DFT results

* intermetallic RhPtAl₂ in P4/mmm, #123, (001) plane strained biaxially by -0.75%: PET-MAD-S 1.6 (machine-learned potential) lowest optical phonon at the zone centre (negative if imaginary) 100.7 cm⁻¹
* GeSi₂ in P3̄m1, #164, (0001)-plane biaxial strain: +3.6%, cell clamped out of plane: MACE-MPA-0 (machine-learned potential) energy relative to the unstrained cell 31.19 meV/atom, mean in-plane stress, positive in tension 5.950 GPa